Simulation summary

1. the reaction Ru(CH3)Cp(CO)2* → Ru(cyclo[CCHCHCHCH])(CH3)(CO)2* + H* on Ru(0001) precovered with 1.9 (Cp) per nm², 1.59 nm² cell: harmonic transition-state theory on RPBE//rev-vdW-DF2 (remark: may be too fast, as any rise to the separated fragments isn't counted) log10 of the reactive sticking probability at 300 °C, assuming no blocking by the layer -11.8